When LaZn₂PN₄ (space group I4̄2m) (element: N, hole: whole) is calculated with r²SCAN, with a whole hole, the N K-edge energy at the first inflection point (full core hole) is 398.5 eV, the N K-edge first-peak energy with a full core hole is 399.1 eV, the full-core-hole (FCH) N 1s photoabsorption cross section at the lowest-energy peak is 1.211 Mb and the energy of the strongest N K-edge peak (full core hole) is 403.3 eV. When orthorhombic ZnSnN2 (space group Pna21) (element: N, hole: whole) is calculated with r²SCAN, with a whole hole, the N K-edge energy at the first inflection point (full core hole) is 398.1 eV, the N K-edge first-peak energy with a full core hole is 398.8 eV, the full-core-hole (FCH) N 1s photoabsorption cross section at the lowest-energy peak is 1.351 Mb and the energy of the strongest N K-edge peak (full core hole) is 402.0 eV.